Computed values

Formula & Symmetry & Case & Functional & Remark & Result \\
\hline
LaIBr & P2$_1$/m, #11 & - & rev-vdW-DF2 & - & density of states within about 0.2 eV of the Fermi level 0.774 states/eV per atom \\
NiAgCu$_2$ & P2/m, #10 & +1% biaxial strain in the (100) plane & HSE12s & - & density of states within about 0.2 eV of the Fermi level 0.273 states/eV per atom; mean Fermi velocity 9.443 10⁵ m/s \\
A15 Mo & - & - & HSE06 hybrid DFT & - & density of states within about 0.2 eV of the Fermi level 0.402 states/eV per atom \\
VPd5 & Cmmm & -2.4% biaxial strain in the (100) plane, other dimensions held & r2SCAN meta-GGA & - & density of states within about 0.2 eV of the Fermi level 0.947 states/eV per atom; spin polarisation near the Fermi level 45.70 %; largest spin moment on one atom 1.413 μB; energy relative to the unstrained cell 22.46 meV/atom; mean in-plane stress, positive in tension -10.89 GPa \\
ordered OsOBr$_{0.5}$Cl$_{1.5}$ & C2, #5 & - & BEEF-vdW & - & density of states within about 0.2 eV of the Fermi level 0.264 states/eV per atom \\
Ni3Ge & Fm-3m & - & DFT-LDA & - & density of states within about 0.2 eV of the Fermi level 0.649 states/eV per atom; mean Fermi velocity 4.708 10⁵ m/s \\
Zr4C2NO & R-3m & - & SG4 & - & density of states within about 0.2 eV of the Fermi level 0.326 states/eV per atom \\
EuCu2Ga2 & P4/nmm & - & PBEsol+U & - & density of states within about 0.2 eV of the Fermi level 0.549 states/eV per atom; spin polarisation near the Fermi level 1.17 %; largest spin moment on one atom 6.703 μB \\
1T-TiS$_2$ & P-3m1, #164 & - & GFN1-xTB (tight binding) & doubtful: it relaxed to a cell whose proportions differ from the given one's by over 8% & density of states within about 0.2 eV of the Fermi level 1.690 states/eV per atom; mean Fermi velocity 0.489 10⁵ m/s; shear modulus (Hill average) 14.60 GPa; Young's modulus (Hill average) 39.74 GPa; elastic constant C11 114.7 GPa; elastic constant C12 24.46 GPa \\
Co$_2$GaGe & Fm-3m, #225 & - & GGA-PBEsol & - & density of states within about 0.2 eV of the Fermi level 0.416 states/eV per atom; mean Fermi velocity 4.549 10⁵ m/s; spin polarisation near the Fermi level 26.35 %; largest spin moment on one atom 0.615 μB; magnetocrystalline anisotropy (positive for an easy axis) 0.000 meV/atom; magnetocrystalline anisotropy per volume (positive for an easy axis) 0.000 MJ/m³ \\
ScPd$_6$Ge$_2$ & P-62m, #189 & - & GGA-PBEsol & - & density of states within about 0.2 eV of the Fermi level 0.320 states/eV per atom; shear modulus (Hill average) 45.57 GPa; Young's modulus (Hill average) 125.0 GPa; elastic constant C11 243.2 GPa; elastic constant C12 154.8 GPa; elastic constant C13 132.2 GPa \\
Zr$_4$N$_3$ & Cmmm, #65 & - & HSE06 hybrid DFT & - & density of states within about 0.2 eV of the Fermi level 0.306 states/eV per atom \\